## In6Te5S (Cm)
PET-OMAD-S+D3(BJ) (machine-learned potential) results
K0: 29 GPa

## InGaAl2N4 (P3m1)
HISS results
calculated smallest valence-to-conduction band gap at the same k-point: 3.055 eV

## BaC2 (barium carbide) (C2/m)
DFT-LDA results
calculated smallest valence-to-conduction band gap at the same k-point: 1.982 eV

## Zn4Ti3Hf (I4/mmm)
DFT-LDA results
atomic volume: 15 Å³ per atom

## SnAgSb (F-43m), +2.25% [001] uniaxial strain
HSE06 hybrid DFT results
ΔE vs. the undeformed cell: 2.518 meV per atom
longitudinal stress in uniaxial tension (+) or compression (−): 1.085 GPa

## Zn3S2Se (I-4m2), -0.5% equibiaxial strain in (100)
PET-OMat-S (machine-learned potential) results
ΔE vs. the undeformed cell: 0.409 meV per atom
average in-plane normal stress (+ tensile, − compressive): -0.631 GPa

## GeO2 (germania) (I-4m2)
HSE06 hybrid DFT results
calculated E_gap: 5.8 eV
lab value: GeO2 (rutile, P42/mnm): band gap = 4.68 eV

## NaLiIn2O4 (I-4)
r²SCAN+D3(BJ) results
atomic volume: 14 Å³ per atom

## GaAl2P2As (P3m1), +1.5% biaxial strain in the (0001) plane
DFT (PBEsol) results
ΔE vs. the undeformed cell: 4.975 meV per atom
average in-plane normal stress (+ tensile, − compressive): 2.549 GPa

## InCu3Au2 (P-6m2)
SOGGA results
E_f: 0.1 eV per atom

## SnGeSi6 (Pmm2), +4.5% shear strain between [010] and [001]
SevenNet-0 (machine-learned potential) results
remark: without LO-TO splitting
maximum zone-center phonon frequency (no LO-TO splitting): 423 cm^-1

## AlTaO4 (C2/m)
r²SCAN+rVV10 results
E_f: -3.2 eV per atom